thermal ALD of RuSi on Ru/Si-terminated CsCl-type RuSi(110) from Ru(C6H6)(chd), then SiH3Cl, doses: 10 Pa for 2 s then 100 Pa for 10 s, with 5 s purges, chd: 1,3-cyclohexadiene by a mean-field microkinetic model on rev-vdW-DF2 (worse than guessing on published processes) (remark: this model missed its lab check; growth from the precursor alone may be false; the model has no sink for the precursor's carbon, so any that stays limits growth; some by-products' volatility is assumed; saturation is unsure, as dense layers rebuild the surface; no growth of RuSi, with solid SiC favoured; that may be false, as this functional puts deposition too far uphill) -> net GPC (Ru, 300 °C) 0.00 atoms/nm², net GPC (Si, 300 °C) 0.00 atoms/nm²
thermal ALD of Ru on Ru(0001) from Ru(Me-amd)2(CO)2, then O2, then NH3, doses: 10 Pa for 2 s then 100 Pa for 10 s then 100 Pa for 10 s, with 5 s purges, Me-amd: N,N'-dimethylacetamidinate by a mean-field microkinetic model on optB88-vdW//rev-vdW-DF2 (worse than guessing on published processes) (remark: this model missed its lab check; the model has no sink for the precursor's carbon, so any that stays limits growth; no growth of Ru, with solid RuO2 favoured; that may be false, as this functional puts deposition too far uphill) -> net GPC (Ru, 100 °C) 0.00 atoms/nm²